[PBE0-D3(BJ)] gas-phase reaction SiMe3(CF3) → SiMe3 + CF3: bond dissociation enthalpy at 298 K = 365.5 kJ mol⁻¹, reaction entropy ΔSr (298 K, 1 bar) = 183 J/(mol K)
[PBE0-D3(BJ)] the gas-phase reaction IrCp(cod) → Ir(cod) + Cp, cod: 1,5-cyclooctadiene (remark: not checked against measurements): bond dissociation enthalpy at 298 K = 468.4 kJ mol⁻¹, reaction entropy ΔSr (298 K, 1 bar) = 211 J/(mol K)
[ωB97M-V//PBE0-D3(BJ)] the gas-phase reaction AlH2(OEt) → AlH(OEt) + H (remark: not checked against measurements): bond dissociation enthalpy at 298 K = 360.1 kJ mol⁻¹, ΔrG (298 K, 1 bar) = 325 kJ mol⁻¹, ΔrG (500 K, 1 bar) = 301 kJ mol⁻¹, ΔrG (700 K, 1 bar) = 276 kJ mol⁻¹
[r²SCAN-D4//PBE0-D3(BJ)] gas-phase reaction La(tBu)Cl2 → LaCl2 + tBu (remark: not checked against measurements): bond dissociation enthalpy at 298 K = 226.7 kJ mol⁻¹
[r²SCAN-D4//PBE0-D3(BJ)] gas-phase reaction Ag(OtBu) → Ag + OtBu (remark: not checked against measurements): bond dissociation enthalpy at 298 K = 183.2 kJ mol⁻¹
[CCSD(T)//PBE0-D3(BJ)] gas-phase reaction LaCp2(NH2) → LaCp2 + NH2 (remark: not checked against measurements; a large T1 diagnostic): bond dissociation enthalpy at 298 K = 398.2 kJ mol⁻¹
[ωB97M(2)//PBE0-D3(BJ)] the gas-phase reaction ZnCl(SMe) → ZnCl + SMe (remark: not checked against measurements): bond dissociation enthalpy at 298 K = 320.2 kJ mol⁻¹
[r²SCAN-D4//PBE0-D3(BJ)] gas-phase reaction SeH(nPr) → SeH + nPr: bond dissociation enthalpy at 298 K = 243.9 kJ mol⁻¹
[r²SCAN-D4//PBE0-D3(BJ)] gas-phase reaction GaMe2(Me-amd) → GaMe2 + Me-amd, Me-amd: N,N'-dimethylacetamidinato (remark: not checked against measurements): bond dissociation enthalpy at 298 K = 382.9 kJ mol⁻¹
[PBE0-D3(BJ)] the gas-phase reaction WPhCl5 → WCl5 + Ph (remark: not checked against measurements; spin-orbit coupling is treated only roughly): bond dissociation enthalpy at 298 K = 135.3 kJ mol⁻¹, reaction entropy ΔSr (298 K, 1 bar) = 180 J/(mol K)
[ωB97M-V//PBE0-D3(BJ)] gas-phase reaction Ru(dmamp)2 → Ru(dmamp) + dmamp, dmamp: 1-dimethylamino-2-methyl-2-propoxo (remark: not checked against measurements; a ground state's spin is unsure): bond dissociation enthalpy at 298 K = 507.2 kJ mol⁻¹, ΔrG (298 K, 1 bar) = 438 kJ mol⁻¹, ΔrG (500 K, 1 bar) = 389 kJ mol⁻¹, ΔrG (700 K, 1 bar) = 341 kJ mol⁻¹
[CCSD(T)//PBE0-D3(BJ)] gas-phase reaction Mo(CO)5(py) → Mo(CO)5 + pyridine, py: pyridine: bond dissociation enthalpy at 298 K = 144.3 kJ mol⁻¹
[PBE0-D3(BJ)] gas-phase reaction Y(iPr)3 → Y(iPr)2 + iPr (remark: not checked against measurements): bond dissociation enthalpy at 298 K = 235.6 kJ mol⁻¹, reaction entropy ΔSr (298 K, 1 bar) = 180 J/(mol K)
[ωB97M-V//PBE0-D3(BJ)] gas-phase reaction MoCl3(NH2)2 → MoCl3(NH2) + NH2 (remark: not checked against measurements): bond dissociation enthalpy at 298 K = 231.6 kJ mol⁻¹, ΔrG (298 K, 1 bar) = 175 kJ mol⁻¹, ΔrG (500 K, 1 bar) = 138 kJ mol⁻¹, ΔrG (700 K, 1 bar) = 102 kJ mol⁻¹
[CCSD(T)//PBE0-D3(BJ)] gas-phase reaction VCl3(OtBu) → VCl3 + OtBu (remark: not checked against measurements; the program warned about an electronic state): bond dissociation enthalpy at 298 K = 369.1 kJ mol⁻¹
[PBE0-D3(BJ)] gas-phase reaction Y(thd)3 → Y(thd)2 + thd, thd: 2,2,6,6-tetramethyl-3,5-heptanedionato (remark: not checked against measurements; the functionals disagree widely): bond dissociation enthalpy at 298 K = 505.5 kJ mol⁻¹, reaction entropy ΔSr (298 K, 1 bar) = 212 J/(mol K)